Calculated properties

bare Cu(111) versus methylated amorphous SiO2 (a model of SiOCH), with 2.8 Si-CH3 and 1.4 OH per nm², initial uptake of TiBr4 after the inhibitor (dimethylamino)trimethylsilane (100 Pa; a full layer wherever it stays), precursor partial pressure 10 Pa by transition-state theory on r2SCAN+rVV10 (no better than guessing on published processes) (remark: this method missed its lab check on sticking probabilities; first steps on ideal surfaces, not a film's selectivity; one patch of a glass that a learned potential made; the slab may have a lower form; this approach missed its lab check on selectivity; uptake on Cu(111) is rough) => log10 of the uptake rate ratio of Cu(111) to SiOCH at 250 °C 8.8